| compound | space group | case | theory | result |
|---|---|---|---|---|
| Al1 Pd3 | I4/mmm | - | GGA-PBEsol | density of states within about 0.2 eV of the Fermi level 0.501 states/eV per atom; mean Fermi velocity 4.938 10⁵ m/s; energy relative to the Pm-3m structure 4.22 meV/atom |
| Ag2 Cd1 Ga2 Mg3 S8 | P1 | under 8 GPa | GGA-PBEsol | volume 20.0 Å³ per atom |
| Br6 K2 Sn1 | I4/m | - | LAK | mean electron effective mass 0.50 electron masses |
| LaTlS2 | R-3m | - | PBEsol+U | hole mass (harmonic mean over directions) 0.394 m_e |